Within HSE06, RaSrHf2O6 in Cmmm is found to have a calculated electronic band gap of 5.3 eV. Within HSE06, RbBaLaWO6 in R3 is found to have a calculated electronic band gap of 4.0 eV. Within r2SCAN+rVV10, Li$_{3}$MoO$_{4}$(OH) in No. 160 is found to have a calculated electronic band gap of 4.4 eV. Within HSEsol, LiCd2AlS4 in I-42m is found to have a calculated electronic band gap of 3.4 eV.